Computed values

- zinc-blende AlP [F-43m]: GGA-PBE CBM effective mass 0.33 m_0
- WNbC2 [Pmm2]: PW91 N(E) within ~0.2 eV of E$_F$ 0.607 states/eV per atom, mean carrier speed at the Fermi energy 3.646 10⁵ m/s
- InOF [R-3m]: GGA-PBEsol (remark: doubtful) harmonic mean of the directional hole effective masses 3.273 m_0
- trigonal HgZn$_2$S$_3$ [P3m1, no. 156]: DFT-LDA formation energy from the elements -0.7 eV/atom